Simulation summary

As measured, TiB2 (P6/mmm) at ambient pressure has a band gap of 0 eV (a metal, no gap). AlB2-type titanium diboride (external pressure of 8 GPa) was studied in PBE, where its theoretical band gap equals 0.0 eV. ScAlO3 in R-3 was studied in HSE03, where its theoretical band gap equals 6.2 eV.